Computed values

PBE+U gives CsFe$_4$O$_5$F in C2/m an enthalpy of formation of -1.45 eV per atom.